DFT results

With RPBE//r2SCAN+rVV10, we obtain for the reaction NiCl2(NH3)2* + 2 H* (on O) → Ni vacancy holding 2 H + NiCl2(NH3)2(g) at a top Ni atom (originally bonded to 5 O) on clean (100) surface of NiO (in-plane supercell area: 1.38 nm2) (remark: not checked against measurements; another spin state is close in energy) a ΔE_des of the etch product of 0.05 eV.
Calculations on the reaction Zr(NH2)2* + 2 F* → Zr vacancy + ZrF2(NH2)2(g) at a top Zr atom (originally bonded to 6 F; already out on the surface, 6.4 Å from its lattice site) on fluorine-terminated m-ZrO2(-111) with a F surface density of 18.0 nm⁻² (1.33 nm² cell of a rebuilt version of the surface) with r2SCAN+rVV10 (remark: not checked against measurements; a state may be metastable; includes a rearrangement of the surface; the surface has many rebuilt forms, and lower ones may exist; the surface is metastable, as it has a lower form) yield a ΔE_des of the etch product of 3.37 eV.
Calculations on the reaction Hf(OiPr)4* → Hf vacancy + Hf(OiPr)4(g) at a top Hf atom (originally bonded to 4 O and 3 Cl) on chlorinated (-111)-oriented slab of monoclinic HfO2 with 9.2 × 10¹⁴ chlorine atoms per cm² (in-plane supercell area: 1.31 nm2) with RPBE//r2SCAN+rVV10 (remark: not checked against measurements; a state may be metastable; includes the strain of a crowded layer; may include a rearrangement of the surface) yield a ΔE_des of the etch product of -1.37 eV.
With HSE06-D3(BJ)//r2SCAN+rVV10, we obtain for the reaction Al(NMe3)2* + 3 F* → Al vacancy + AlF3(NMe3)2(g) at a top Al atom (originally bonded to 6 F) on 6-coordinate surface site on α-AlF3(01-12) (in-plane supercell area: 1.92 nm2) (remark: not checked against measurements; a state may be metastable) a ΔE_des of the etch product of 3.60 eV.
Calculations on the reaction Sn(SCH3)4* → Sn vacancy + Sn(SCH3)4(g) at a top Sn atom (originally bonded to 6 F) on SnF4(001) (1.65 nm² cell) with r2SCAN+rVV10 (remark: not checked against measurements; a state may be metastable) yield a ΔE_des of the etch product of 3.80 eV.
With RPBE//r2SCAN+rVV10, we obtain for the reaction La(dmpe)* + 3 Cl* → La vacancy + LaCl3(dmpe)(g) (dmpe = 1,2-bis(dimethylphosphino)ethane) at a top La atom (originally bonded to 8 Cl) on LaCl3(10-10) (1.96 nm² cell) (remark: not checked against measurements) a ΔE_des of the etch product of 1.37 eV.
Calculations on the reaction Sn(CF3COO)4* + 4 H* (on O) → Sn vacancy holding 4 H + Sn(CF3COO)4(g) at a top Sn atom (originally bonded to 5 O) on clean SnO2(110) (rutile) (in-plane supercell area: 1.29 nm2) with HSE06-D3(BJ)//r2SCAN+rVV10 (remark: not checked against measurements; a state may be metastable; crowded by its periodic images; sensitive to the slab's thickness) yield a ΔE_des of the etch product of 3.90 eV.
Calculations on the reaction Hf(acac)* + 3 F* → Hf vacancy + HfF3(acac)(g) at a top Hf atom (originally bonded to 6 F) on HfOF2 in amorphous form (in-plane supercell area: 1.39 nm2) with HSE06-D3(BJ)//r2SCAN+rVV10 (remark: not checked against measurements; one site of one small amorphous model) yield a ΔE_des of the etch product of 2.91 eV.
Calculations on the reaction Cu(PMe3)* + Br* → Cu vacancy + CuBr(PMe3)(g) at a top Cu atom (originally bonded to 3 Br) on CuBr(110) (1.78 nm² cell) with HSE06-D3(BJ)//r2SCAN+rVV10 (remark: not checked against measurements; the whole slab distorted, so it may not be the real surface) yield a ΔE_des of the etch product of 2.42 eV.
With r2SCAN+rVV10, we obtain for the reaction GaI3* → GaI3(g) at the added Ga atom (originally bonded to 6 F) on GaF3(01-12) with one added GaF3 unit (in-plane supercell area: 2.01 nm2) (remark: not checked against measurements; a state may be metastable) a ΔE_des of the etch product of 2.04 eV.
With rev-vdW-DF2//r2SCAN+rVV10, we obtain for the reaction Zr(N2H4)2* + 4 F* → Zr vacancy + ZrF4(N2H4)2(g) at a top Zr atom (originally bonded to 6 F) on β-ZrF4(100) surface (in-plane supercell area: 1.54 nm2) (remark: not checked against measurements; a state may be metastable) a ΔE_des of the etch product of 3.32 eV.
Calculations on the reaction Sc(tfac)3* → Sc vacancy + Sc(tfac)3(g) (tfac = trifluoroacetylacetonate) at a top Sc atom (originally bonded to 5 F) on ScF3(100) (5-fold-coordinated site) (in-plane supercell area: 1.62 nm2) with ωB97M-V//r2SCAN+rVV10 (remark: not checked against measurements; a state may be metastable; crowded by its periodic images; includes a rearrangement of the surface; the vacancy's form may be peculiar to r2SCAN+rVV10) yield a ΔE_des of the etch product of 3.23 eV.